Computed values

compound	space group	functional	result
La4Ni2InGe4	C2/m	r2SCAN	bare Drude plasma energy 2.22 eV; lowest of the three principal unscreened plasma energies 1.76 eV; lowest volume plasmon energy Ep 13.70 eV; total solar absorptance of an opaque surface 47 %; visible transmittance T_vis at a film thickness of 10 nm 24 %; hyperbolic bandwidth 0.00 eV
NiIr₃	I4/mmm	r2SCAN	bare Drude plasma energy 5.64 eV; lowest of the three principal unscreened plasma energies 4.46 eV; plasmonic quality factor −ε1/ε2 at 633 nm 0.59; total solar absorptance of an opaque surface 23 %; visible transmittance T_vis at a film thickness of 10 nm 10 %; hyperbolic bandwidth 0.00 eV
Ca3RhN3	Cmcm	r2SCAN	bare Drude plasma energy 1.24 eV; lowest of the three principal unscreened plasma energies 0.38 eV; lowest volume plasmon energy Ep 4.61 eV; spectral width of the transmission window above the plasmon 0.00 eV; total solar absorptance of an opaque surface 73 %; visible transmittance T_vis at a film thickness of 10 nm 61 %
NbNiPd₂	Pmmn	r2SCAN	bare Drude plasma energy 3.75 eV; lowest of the three principal unscreened plasma energies 3.18 eV; lowest volume plasmon energy Ep 9.51 eV; total solar absorptance of an opaque surface 41 %; visible transmittance T_vis at a film thickness of 10 nm 12 %; hyperbolic bandwidth 0.00 eV
BaPtZn	Pnma	r2SCAN	bare Drude plasma energy 3.27 eV; lowest of the three principal unscreened plasma energies 2.82 eV; lowest volume plasmon energy Ep 9.61 eV; plasmonic quality factor −ε1/ε2 at 633 nm 0.39; total solar absorptance of an opaque surface 46 %; visible transmittance T_vis at a film thickness of 10 nm 39 %
Ca₅Ag₂In	I4/mcm	r2SCAN	bare Drude plasma energy 2.60 eV; lowest of the three principal unscreened plasma energies 2.54 eV; lowest volume plasmon energy Ep 10.19 eV; plasmonic quality factor −ε1/ε2 at 633 nm 1.1; total solar absorptance of an opaque surface 30 %; visible transmittance T_vis at a film thickness of 10 nm 44 %
Y6Si2SbSe3	C2/m	r2SCAN+rVV10	bare Drude plasma energy 3.16 eV; lowest of the three principal unscreened plasma energies 2.97 eV; lowest volume plasmon energy Ep 15.64 eV; threshold photon energy ħω_ib for interband absorption 0.64 eV; total solar absorptance of an opaque surface 63 %; visible transmittance T_vis at a film thickness of 10 nm 43 %
SrPd6As2	P4/mmm	r2SCAN	bare Drude plasma energy 4.05 eV; lowest of the three principal unscreened plasma energies 3.97 eV; plasmonic quality factor −ε1/ε2 at 633 nm 0.31; total solar absorptance of an opaque surface 38 %; visible transmittance T_vis at a film thickness of 10 nm 28 %; hyperbolic bandwidth 0.00 eV